First-principles data

CuCo (space group P3̄m1) | PBEsol (remark: doubtful: it includes the strain energy of another functional's geometry) | ΔH_f: 0.09 eV atom⁻¹
PtBi (platinum monobismuthide) (space group Pm3̄m) | PET-OMat-S (machine-learned potential) | ΔH_f: -0.04 eV atom⁻¹
LaBiAl2O6 (space group R32) | SevenNet-l3i5 (machine-learned potential) | ΔH_f: -2.68 eV atom⁻¹
Y₂ZnCrO₆ (space group P2₁/c) | PBE+U | ΔH_f: -2.97 eV atom⁻¹
PbHgTe₂ (space group R3m) | PBE+D3 | ΔH_f: -0.10 eV atom⁻¹
SrAu2ZrSe4 (space group Imm2) | MS2 (remark: doubtful: it includes the strain energy of another functional's geometry) | ΔH_f: -0.75 eV atom⁻¹
BiSbSTe₂ (space group R3m) | PET-MAD-S 1.6 (machine-learned potential) (remark: doubtful: it includes the strain energy of another functional's geometry) | ΔH_f: -0.22 eV atom⁻¹
Sr₂ZrSnO₆ (space group P4/mmm) | SevenNet-l3i5 (machine-learned potential) | ΔH_f: -2.70 eV atom⁻¹
WTaC₂ (space group R3̄m) | LDA | ΔH_f: -0.24 eV atom⁻¹
SnV4O12 (space group C2) | PBE+U | ΔH_f: -2.23 eV atom⁻¹
Mn₃Fe₃Sn₂ (space group P4mm) | PBE (remark: doubtful: it includes the strain energy of another functional's geometry) | ΔH_f: 0.21 eV atom⁻¹
Eu3STe2 (space group P-3m1) | PBE | ΔH_f: -1.83 eV atom⁻¹
CuCo₂ (space group P3̄m1) | PET-OMat-S (machine-learned potential) | ΔH_f: 0.08 eV atom⁻¹
ZrWN₂ (space group P3̄m1) | revTPSS (remark: doubtful: it includes the strain energy of another functional's geometry) | ΔH_f: -0.82 eV atom⁻¹
Ni₅Ge₃ (space group Cmmm) | PBEsol | ΔH_f: -0.30 eV atom⁻¹
NbW (space group R-3m) | PBE | ΔH_f: 0.42 eV atom⁻¹
Ge₃N₄ (germanium nitride) (space group I4̄3d) | PBE+D3 (remark: doubtful: it includes the strain energy of another functional's geometry) | ΔH_f: -0.07 eV atom⁻¹ [experimental value: Ge3N4 (phase not stated): formation enthalpy = -15.7 kcal/mol (298 K)]
Zn₂NCl (space group P3m1) | PET-OMat-S (machine-learned potential) | ΔH_f: -0.37 eV atom⁻¹
RhPt (space group R3̄m) | PBE | ΔH_f: 0.00 eV atom⁻¹
HfZrCl4F4 (space group P2) | LDA | ΔH_f: -3.15 eV atom⁻¹
HfCrTiN₃ (space group Imm2) | PBEsol | ΔH_f: -1.48 eV atom⁻¹
MnSe₂ (manganese diselenide) (space group Pnma) | PBEsol | ΔH_f: -0.41 eV atom⁻¹ [experimental value: MnSe2 (Pa-3): formation enthalpy = -180.5 kJ/mol (single crystal, 298.15 K, recalculated from 630-760 K with estimated heat capacity, emf)]
La₃GeI₅ (space group P1̄) | PBEsol | ΔH_f: -1.47 eV atom⁻¹
TiTaCSi (space group R3m) | PBE | ΔH_f: -0.59 eV atom⁻¹
RbYOSe (space group Pmm2) | r2SCAN | ΔH_f: -2.19 eV atom⁻¹
HfGe₂ (hafnium digermanide) (space group Fddd) | PBE (remark: doubtful: it includes the strain energy of another functional's geometry) | ΔH_f: -0.45 eV atom⁻¹
CdMgSSe (space group P3m1) | revPBE (remark: doubtful: it includes the strain energy of another functional's geometry) | ΔH_f: -0.95 eV atom⁻¹
CuGeO₂ (space group P4/nmm) | MACE-MPA-0 (machine-learned potential) (remark: doubtful: it includes the strain energy of another functional's geometry) | ΔH_f: -0.87 eV atom⁻¹
wurtzite CdS (space group P63mc), started as wurtzite | revPBE (remark: doubtful: it includes the strain energy of another functional's geometry) | ΔH_f: -0.62 eV atom⁻¹ [experimental value: formation enthalpy = -161.9 kJ/mol (single crystal, 298 K)]
Pb8C7Ge (space group P3m1) | LDA (remark: doubtful: it includes the strain energy of another functional's geometry) | ΔH_f: 1.40 eV atom⁻¹
Ca₂CuFeO₄ (space group P4/mmm) | r2SCAN (remark: doubtful: it includes the strain energy of another functional's geometry) | ΔH_f: -2.16 eV atom⁻¹
CuSn₂ZnO₄ (space group P4mm) | LDA (remark: doubtful: it includes the strain energy of another functional's geometry) | ΔH_f: -1.26 eV atom⁻¹